According to HSE06 ΔSCF on r²SCAN+rVV10 geometries, a C atom (in C6H16HfN2; bonded to 3 H and N; one of 2 alike) of the adsorbed product of the step O-H* + O-Hf(NEtMe)3* → (O)2Hf(NEtMe)2* + HNEtMe (earlier: Hf(NEtMe)4 binds at O-H and loses NEtMe as HNEtMe) on amorphous SiO$_2$ surface at a coverage of 4.1 OH per nm² (coverage 0.69 per nm²) (remark: not checked against measurements; one small patch, and a learned potential made the glass; the surface is metastable, as it has a lower form; the product may have lower forms) has a carbon 1s core-electron binding-energy shift relative to C bonded to 3 H and N in gaseous Hf(NEtMe)4, averaged over 4 such atoms of 0.16 eV. According to r²SCAN ΔSCF on r²SCAN+rVV10 geometries, a C atom (in C8H25HfN4; bonded to 3 H and N; C-N 1.44 Å; one of 6 alike) of reacted Hf(NMe2)4 (turned into C8H25HfN4 (with H from the slab, on O)) on β-Si3N4(0001) with 6.0 OH and 6.0 NH per nm² (coverage 0.67 per nm²) (remark: not checked against measurements; the surface is metastable, as it has a lower form; other products may be lower) has a core-level C 1s binding-energy shift relative to C bonded to 3 H and N in gaseous Hf(NMe2)4, a mean over 8 such atoms of -0.22 eV, an initial-state part of the C 1s shift relative to C bonded to 3 H and N in gaseous Hf(NMe2)4, a mean over 8 such atoms of 0.57 eV and a screening contribution to the C 1s CLS relative to gas-phase TDMAHf (C bonded to 3 H and N, averaged over 8 such atoms) of -0.79 eV. At the PBEsol ΔSCF on r²SCAN+rVV10 geometries level, a C atom (in C8H10O2Ru; bonded to 3 H and C; one of 2 alike) of the adsorbed product of the step Ru(dmbd)(CO)3 → Ru(dmbd)(CO)2* + CO (dmbd = 2,3-dimethylbutadiene) on hydroxylated monoclinic HfO2(-111), with 2.3 terminal OH and 2.3 bridging OH per nm² (coverage 0.76 per nm²) (remark: not checked against measurements; the product may have lower forms) shows a core-level C 1s binding-energy shift (relative to C bonded to 3 H and C in gaseous Ru(dmbd)(CO)3) of -1.20 eV. At the PBEsol ΔSCF on r²SCAN+rVV10 geometries level, a C atom (bonded to 3 H and C) of intact adsorbed EtOH on bare anatase TiO2(101) (coverage 0.86 per nm²) (remark: not checked against measurements) shows a C 1s CLS vs. C bonded to 3 H and C in gas-phase ethanol of -0.40 eV. At the r²SCAN ΔSCF on r²SCAN+rVV10 geometries level, a C atom (in a molecule with no bond to the surface; bonded to H and 2 C; one of 5 alike) of intact adsorbed PhSH on Ru(0001), with a full layer of H in fcc hollows (coverage 0.99 per nm²) (remark: not checked against measurements; a charge-transfer final state, so the main line may lie higher) shows a core-level C 1s binding-energy shift (relative to C bonded to H and 2 C in gaseous PhSH, a mean over 5 such atoms, after adding the adsorbate-free surface's work function) of -1.00 eV and a final-state (screening) part of the C 1s shift (relative to C bonded to H and 2 C in gaseous PhSH, a mean over 5 such atoms, after adding the adsorbate-free surface's work function) of -1.63 eV. According to HSE06 ΔSCF on r²SCAN+rVV10 geometries, a C atom (in C16H41N4Ta; bonded to 3 H and C; one of 9 alike) of reacted Ta(NtBu)(NEt2)3 (turned into C16H41N4Ta (with H2 from the slab, on O)) on amorphous Al2O3 with 7.2 OH per nm² (coverage 0.45 per nm²) (remark: not checked against measurements; one small patch, and a learned potential made the glass; the surface is metastable, as it has a lower form; other products may be lower) has a core-level C 1s binding-energy shift (relative to C bonded to 3 H and C in gaseous Ta(NtBu)(NEt2)3, a mean over 9 such atoms) of -0.15 eV. At the r²SCAN ΔSCF level, a Sc–O defect pair (Sc$_\text{Si}$–O$_\text{C}$) in 4H-SiC in P6$_3$mc (4H polytype, charge +1, on the C site with 4 Si at 1.88 to 1.90 Å and the Si site with 4 C at 1.88 to 1.89 Å, atom: C with 3 Si at 1.83 Å and 1 Sc at 2.09 Å, 2.1 Å from the defect) (remark: such values missed their lab check) shows a C 1s XPS chemical shift vs. the equivalent site in the defect-free crystal of -0.60 eV, a C 1s core-level binding energy shift relative to the average over C sites in the perfect crystal of -0.63 eV, an initial-state component of the carbon 1s XPS chemical shift, referenced to the same crystallographic site in the defect-free host of -0.53 eV and a final-state contribution to the C 1s core-level shift relative to the same site in the perfect crystal of -0.07 eV. According to HSE06 ΔSCF, a C atom (bonded to 4 Si at 1.86 to 1.93 Å; 2.1 Å from the defect's centre; 6.3 Å into the 4H-SiC from the interface at the Si face (0001) of 4H-SiC) at a Si vacancy (charge -2; 5.8 Å into the 4H-SiC from the interface at the Si face (0001) of 4H-SiC) in a stack of SiO$_2$ on 4H-SiC(0001) and (000-1) (remark: atoms' shifts narrowly missed their lab check; one small model of the interface) has a C 1s core-level shift (CLS) referenced to the average binding energy inside the 4H-SiC with the defect absent of -1.29 eV. According to PBEsol ΔSCF on r²SCAN+rVV10 geometries, a C atom (bonded to H and 2 C, and to Si of the surface) of intact adsorbed RuCp2 on clean p(2×2)-reconstructed Si$_{0.5}$Ge$_{0.5}$(100) surface with asymmetric dimers (coverage 0.82 per nm²) (remark: not checked against measurements; one random arrangement of the alloy; partly dissociated, with a bond stretched by over 18%) has a core-level C 1s binding-energy shift (relative to C bonded to H, 2 C and Ru in gaseous RuCp2) of -0.91 eV. At the r²SCAN ΔSCF on r²SCAN+rVV10 geometries level, a C atom (bonded to H and 2 C, and to Mo of the surface) of intact adsorbed RuCp2 on bare Mo(110) slab (coverage 0.89 per nm²) (remark: not checked against measurements; partly dissociated, with a bond stretched by over 18%) shows a vacuum-referenced C 1s binding-energy shift (work function of the adsorbate-free surface added) vs. C bonded to H, 2 C and Ru in gas-phase bis(cyclopentadienyl)ruthenium of -1.56 eV, an initial-state part of the C 1s shift (relative to C bonded to H, 2 C and Ru in gaseous RuCp2, after adding the adsorbate-free surface's work function) of 1.15 eV and a final-state (screening) part of the C 1s shift (relative to C bonded to H, 2 C and Ru in gaseous RuCp2, after adding the adsorbate-free surface's work function) of -2.71 eV. At the r²SCAN ΔSCF on r²SCAN+rVV10 geometries level, a C atom (in C2H6N; bonded to 3 H and N; one of 2 alike) of reacted Sn(NMe2)4 (split into C6H18FN3Sn (with F from the slab, with no bond to the surface) and C2H6N (on Si)) on fluorine-passivated Si(100)-2×1 surface with a single F on every dimer atom (coverage 0.85 per nm²) (remark: not checked against measurements; other products may be lower) shows a ΔE$_B$(C 1s) vs. gas-phase Sn[N(CH3)2]4 (C bonded to 3 H and N) of 0.17 eV, a ΔBE_initial(C 1s) vs. C bonded to 3 H and N in Sn(NMe2)4(g) of 1.56 eV and a screening part of the carbon 1s chemical shift, ref. C bound to 3 H and N in gaseous TDMASn of -1.39 eV. At the HSE06 ΔSCF on r²SCAN+rVV10 geometries level, a C atom (bonded to 3 H and C; one of 4 alike) of intact adsorbed SiH2(NEt2)2 on pristine ($\bar{1}$11) facet of m-ZrO$_2$ (coverage 0.75 per nm²) (remark: not checked against measurements) shows a carbon 1s binding-energy shift relative to gas-phase SiH2[N(C2H5)2]2 C bonded to 3 H and C of -0.43 eV. According to HSE06 ΔSCF on r²SCAN+rVV10 geometries, a C atom (in C12H29N3Ta; bonded to N and 3 C) of the adsorbed product of the step O-H* + Ta(NtBu)(NEt2)3 → O-Ta(NtBu)(NEt2)2* + HNEt2 on amorphous InGaZnO$_4$ surface at a coverage of 6.9 OH per nm² (coverage 0.86 per nm²) (remark: not checked against measurements; one small patch, and a learned potential made the glass; the surface is metastable, as it has a lower form; the product may have lower forms) has a core-level C 1s binding-energy shift (relative to C bonded to N and 3 C in gaseous Ta(NtBu)(NEt2)3) of -0.48 eV. According to HSE06 ΔSCF on r²SCAN+rVV10 geometries, a C atom (bonded to 3 C and Ru) of intact adsorbed Ru(EtCp)2 on pristine p(2×2)-reconstructed Ge(100) with buckled dimers (coverage 0.78 per nm²) (remark: not checked against measurements; partly dissociated, with a bond stretched by over 18%; less sure, as electrons probably drifted into a level that the hole pulls down) has a core-level C 1s binding-energy shift (relative to C bonded to 3 C and Ru in gaseous Ru(EtCp)2) of 0.05 eV. At the PBEsol ΔSCF on r²SCAN+rVV10 geometries level, a C atom (in C2H5O; bonded to 2 H, O and C) of reacted EtOH (split into C2H5O (on Y) and H (on O)) on hydroxylated bixbyite Y2O3(111), with 3.1 bridging OH per nm² (coverage 0.52 per nm²) (remark: not checked against measurements; other products may be lower) shows a C 1s core-level shift (CLS) vs. gas-phase EtOH C bonded to 2 H, O and C of -2.14 eV.